InO(NO3) in I-4, carriers: electrons / HSE06 hybrid DFT / least vertical distance from the electrons' band to the next, near its edge, in HSE06: 0.73 eV / least vertical distance from the electrons' band to the next, near its edge, in HSE06, up to 5 eV: 0.73 eV / limited density-of-states mass of the electrons in HSE06: 0.74 mₑ
chalcopyrite magnesium germanium arsenide / r2SCAN meta-GGA / volume: 24.6 Å³ per atom
Mn2ZnCdO4 in I-4, temperature: 300, grain: 50 / Boltzmann equation in r2SCAN+U (remark: without scattering by spins) / mean lattice thermal conductivity at 300 K by the Boltzmann equation in r2SCAN+U: 8.76 W/(m K) / lattice thermal conductivity in its worst direction at 300 K by the Boltzmann equation in r2SCAN+U: 7.14 W/(m K) / ratio of the best direction's lattice thermal conductivity to the worst's at 300 K by the Boltzmann equation in r2SCAN+U: 1.34 / mean lattice thermal conductivity in r2SCAN+U at 300 K in grains of 50 nm: 4.7 W/(m K)
Cu(CO)(N2)(BF4) in Cm / r2SCAN+U+rVV10 / formation energy: -1.66 eV per atom